First-principles data

r²SCAN run on Mo (space group Im-3m), cleavage fracture on a (100) plane decorated with Mg_Mo substitutional defects, Γ_Mg = 2.52 nm⁻² (1 per 4 primitive 2D cells), cell charge q = 0, cleaved between atomic planes spaced by 1.58 Å (remark: r2SCAN probably overstates the clean faces' magnetism) finished: rigid separation energy (at a rigid opening of 0.25 Å) = 0.402 J/m², rigid separation energy (at a rigid opening of 0.45 Å) = 1.058 J/m², rigid separation energy (at a rigid opening of 0.61 Å) = 1.661 J/m², rigid separation energy (at a rigid opening of 0.65 Å) = 1.814 J/m², rigid separation energy (at a rigid opening of 0.9 Å) = 2.739 J/m², rigid separation energy (at a rigid opening of 1.4 Å) = 4.219 J/m²
r²SCAN run on amorphous indium gallium zinc oxide with an atomic ratio of In:Ga:Zn = 1:1:2, O atom (bonded to 1 In, 1 Ga and 2 Zn; 3.48 Å from the defect) at interstitial H (charge +1; as a hydroxyl; nearest metals Zn at 2.4 Å, In at 2.6 Å, In at 2.7 Å, Zn at 2.9 Å and Zn at 3.0 Å) (remark: not checked against measurements; a learned potential made the glass; without the cell's charged background, about 0.2 eV higher per unit of positive charge; with the core hole its sign may differ) finished: initial-state O 1s binding-energy shift (relative to its element's mean in the defect-free film) = 0.57 eV, initial-state O 1s binding-energy shift (relative to the same atom without the defect) = 0.13 eV
DD-RSH-CAM run on ZrSiO4 (space group I41/amd), interstitial Mo atom (remark: a lower state may be missing; this method missed its lab check on levels) finished: zero phonon line (hole capture at charge +2) = 4.05 eV, relaxation energy (hole capture at charge +2) = 1.08 eV, mean phonon energy (hole capture at charge +2) = 78 meV, lower bound on the Huang Rhys factor (hole capture at charge +2) = 14.0, classical barrier to nonradiative capture (hole capture at charge +2) = 2.03 eV, emission peak if radiative (hole capture at charge +2) = 2.97 eV
PBEsol run on 8-formula-unit perovskite SrZrO3 cell containing 1 Mg in place of Zr and 1 vacant O site, lowest-energy configuration found, zero stress, space group P1, pseudocubic axes with a ≤ b ≤ c (remark: the same calculation in PBEsol on the r2SCAN+rVV10 structure missed its lab check) finished: optical permittivity along a = 4.47, optical permittivity along b = 4.49, optical permittivity along c = 4.48
PBEsol ΔSCF on r²SCAN+rVV10 geometries run on β-Si3N4(10-10) surface with 4.5 NH2 and 4.5 NH groups per nm², Cl atom (bonded to Al; accepting an H bond from N; one of 3 alike) of intact adsorbed AlCl3, θ = 0.76 nm⁻² (remark: not checked against measurements) finished: core-level Cl 2p3/2 binding-energy shift (relative to Cl bonded to Al in gaseous AlCl3) = -3.94 eV
TASK run on N vacancy plus O close to the interface between Si3N4 and a polar face of GaN, Ga-face (0001) GaN/a-Si3N4 interface 1, 1.5 Å into the Si3N4 (remark: one site in one model; the defect moves or rebonds away from this site; the same calculation in HSE06 missed its lab check) finished: transition level above valence band of GaN (+1/-1) = 2.20 eV
LAK on r²SCAN geometries run on amorphous In-Ga oxide (In:Ga = 2:1), Ga atom (bonded to 4 O; 3.65 Å from the defect) at an O vacancy (charge 0; the missing O was bonded to 3 In; nearest metals In at 1.7 Å, In at 2.0 Å, In at 2.2 Å, In at 3.2 Å and In at 3.3 Å) (remark: such values missed their lab check; a learned potential made the glass) finished: quadrupole coupling C_Q of ⁷¹Ga = 10.3 MHz
RPBE ΔSCF on r²SCAN+rVV10 geometries run on bare C54-TiSi2(001), surface Ti atom (bonded to 8 Si, and to O of the adsorbate; 0.1 Å above the adsorbate-free surface's top heavy atom) beside reacted SiMe3(OMe) (split into C3H9Si (on Si and Ti) and CH3O (on Ti)), coverage 0.64 per nm² (remark: its lab check passed, but had no case like this; the thin slab distorts; the surface is metastable, as it has a lower form; its calibration, in a metal, may not carry over; other products may be lower) finished: core-level Ti 2p3/2 binding energy (from the Fermi level, calibrated to one measured line) = 454.36 eV
ωB97X-D3(BJ) run on the gas-phase protolysis Ta(CH3O)5 + HCOOH → Ta(CH3O)4(HCOO) + CH3OH finished: Ta-O distance (new bond in the first product) = 2.25 Å, Ta-O Mayer bond order (new bond in the first product) = 0.92, Hirshfeld charge on the Ta in the first product = 0.83 e, H-O distance (new bond in the second product) = 0.96 Å, H-O Mayer bond order (new bond in the second product) = 0.98
HSE06 run on indium gallium zinc oxide (InGaZnO4) (space group P2/m), missing Zn atom neighboring a substitutional N impurity at the O site, cation-ordered structure, O site coordinated by 2 Ga + 2 Zn, average distance 1.99 Å, total magnetic moment 1 μB for q = +2 and 2 μB for q = +1, metastable configuration for q = +2 (remark: the same atoms are lower as another defect; such values missed their lab check) finished: relaxation energy (charge +2, from the geometry of charge +1) = 1.50 eV, Huang Rhys factor (charge +2, from the geometry of charge +1) = 61, effective phonon energy (charge +2, along the +2/+1 configuration coordinate) = 22 meV, relaxation energy (charge +1, from the geometry of charge +2) = 1.77 eV, Huang Rhys factor (charge +1, from the geometry of charge +2) = 64, effective phonon energy (charge +1, along the +2/+1 configuration coordinate) = 25 meV
PW6B95-D3(BJ)//ωB97X-D3(BJ) run on protonolysis reaction TaF5(g) + CH3CH2OH(g) → Ta(CH3CH2O)F4(g) + HF(g) (remark: the same calculation in ωB97M-V missed its lab check on transition metals' reaction enthalpies) finished: reaction enthalpy at 298 K = 1.1 kJ/mol
r²SCAN+rVV10 run on pristine rutile SnO2(110), surface Sn atom (bonded to 5 O, and to F of the adsorbate; 1.4 Å below the adsorbate-free surface's top heavy atom) beside reacted MoF6 (split into F5Mo (on O and Sn) and F (on Sn)), θ = 0.78 nm⁻² (remark: other products may be lower) finished: shortest bond length Sn-O = 2.07 Å, longest bond length Sn-O = 2.10 Å, bond length Sn-F (to the adsorbate) = 1.93 Å